Computed values

- pristine molybdenum (110) substrate, surface Mo atom (bonded to 10 Mo, and to N of the adsorbate; 0.2 Å above the adsorbate-free surface's top heavy atom; one of 4 alike) beside the adsorbed product of the step Ta(NMe2)5 → Ta(NMe2)4* + NMe2*, adsorbed at an areal density of 0.89/nm²: r²SCAN ΔSCF on r²SCAN+rVV10 geometries (remark: its lab check passed, but had no case like this; the product may have lower forms) core-level Mo 3d5/2 binding energy (from the Fermi level, calibrated to one measured line) 227.82 eV, core-level Mo 3d5/2 binding-energy shift (relative to the substrate's own line) -0.08 eV, initial-state part of the Mo 3d5/2 shift (relative to the substrate's own line) 0.00 eV, final-state (screening) part of the Mo 3d5/2 shift (relative to the substrate's own line) -0.08 eV